DFT results

Al5Ta4 (I4/mmm) | HSE06 hybrid DFT | DOS within ~0.4 eV of EF 0.307 states/eV per atom
fergusonite NbLuO4 | r2SCAN meta-GGA | average electron effective mass 1.78 m_0